First-principles data

Fd-3m germanium(110) deposited on P-4m2 AlGaAs₂(100) [zincblende (110)], fit 3 was studied in r2SCAN+rVV10 with dielectric-dependent hybrid r2SCAN band edges (remark: this method missed its lab check), where its barrier height for holes going from Ge to AlGaAs₂ equals 0.98 eV and its barrier height for electrons going from AlGaAs₂ to Ge equals -0.26 eV. Within r2SCAN+rVV10 with HSE06 band edges, R-3m cesium oxide (10-14) deposited on Pnnm ruthenium diphosphide (101) is found to have a barrier height for holes going from Cs₂O to RuP₂ of -1.85 eV and a barrier height for electrons going from RuP₂ to Cs₂O of -0.63 eV. Within r2SCAN+rVV10 with HSE06 band edges, Pnma GeSe(001) on Cmce Bi2TeO6(010) is found to have a barrier height for holes going from GeSe to Bi₂TeO₆ of 2.31 eV and a barrier height for electrons going from Bi₂TeO₆ to GeSe of 0.68 eV. I-42d magnesium silicon arsenide (101) deposited on I-42d zinc tin phosphide (101), fit 2 was studied in r2SCAN+rVV10 (remark: not checked against measurements), where its barrier height for holes going from MgSiAs₂ to ZnSnP₂ equals -0.17 eV and its barrier height for electrons going from ZnSnP₂ to MgSiAs₂ equals -0.02 eV. Pna2₁ zinc chloride (110) deposited on I4₁/amd yttrium orthovanadate (110) was studied in r2SCAN+rVV10 with HSE06 band edges, where its barrier height for holes going from ZnCl₂ to YVO₄ equals 0.77 eV and its barrier height for electrons going from YVO₄ to ZnCl₂ equals 1.88 eV. Within r2SCAN+rVV10 with HSE06 band edges, P21/m PbTi3O7(100) on Fm-3m PrN(100) (remark: 4f levels left out) is found to have a barrier height for holes going from PbTi₃O₇ to PrN of -2.08 eV and a barrier height for electrons going from PrN to PbTi₃O₇ of 0.78 eV. Pnma Sr₃GeO(100) deposited on F-43m niobium iron antimonide (110) was studied in r2SCAN+rVV10 with HSE06 band edges, where its barrier height for holes going from Sr₃GeO to NbFeSb equals 0.51 eV and its barrier height for electrons going from NbFeSb to Sr₃GeO equals -0.09 eV. Within r2SCAN+rVV10 with HSE06 band edges, Pna21 ZnGeN2(010) on Pnma GeSe(001) is found to have a barrier height for holes going from ZnGeN₂ to GeSe of -1.56 eV and a barrier height for electrons going from GeSe to ZnGeN₂ of 0.37 eV. P6₃/mmc magnesium boron nitride (10-10) deposited on Fm-3m zirconia(110) was studied in r2SCAN+rVV10 with HSE06 band edges, where its barrier height for holes going from Mg₃BN₃ to ZrO₂ equals 1.51 eV and its barrier height for electrons going from ZrO₂ to Mg₃BN₃ equals -0.91 eV. Within r2SCAN+rVV10 with HSE06 band edges, Cm ScAl₃N₄(010) [wurtzite (11-20)] deposited on F-43m gallium phosphide (110) is found to have a barrier height for holes going from ScAl₃N₄ to GaP of -1.68 eV and a barrier height for electrons going from GaP to ScAl₃N₄ of 1.15 eV. I4₁/a barium molybdate (001) deposited on F-43m aluminum phosphide (100) was studied in r2SCAN+rVV10 with HSE06 band edges, where its barrier height for holes going from BaMoO₄ to AlP equals -4.21 eV and its barrier height for electrons going from AlP to BaMoO₄ equals -0.95 eV. Within r2SCAN+rVV10 with dielectric-dependent hybrid r2SCAN band edges, P-4m2 AlGaAs2(112) [zincblende (110)] on I-42d ZnSiAs2(110), fit 3 (remark: not checked against measurements) is found to have a barrier height for holes going from AlGaAs₂ to ZnSiAs₂ of -0.15 eV and a barrier height for electrons going from ZnSiAs₂ to AlGaAs₂ of -0.07 eV. Within r2SCAN+rVV10 with HSE06 band edges, I4₁/amd titanium dioxide (101) deposited on P-3m1 magnesium chloride (0001) is found to have a barrier height for holes going from TiO₂ to MgCl₂ of 0.57 eV and a barrier height for electrons going from MgCl₂ to TiO₂ of -2.84 eV. Within r2SCAN+rVV10 with HSE06 band edges, Fm-3m lithium telluride (110) deposited on F-43m cadmium telluride (110) is found to have a barrier height for holes going from Li₂Te to CdTe of -0.41 eV and a barrier height for electrons going from CdTe to Li₂Te of 1.22 eV. I4₁/a calcium molybdate (001) deposited on I-42m copper zinc germanium sulfide (001) was studied in r2SCAN+rVV10 with HSE06 band edges, where its barrier height for holes going from CaMoO₄ to Cu₂ZnGeS₄ equals -3.59 eV and its barrier height for electrons going from Cu₂ZnGeS₄ to CaMoO₄ equals -0.43 eV. Pnma yttrium orthoaluminate (100) deposited on Fm-3m zirconia(110) was studied in r2SCAN+rVV10 with HSE06 band edges, where its barrier height for holes going from YAlO₃ to ZrO₂ equals -1.61 eV and its barrier height for electrons going from ZrO₂ to YAlO₃ equals 0.75 eV.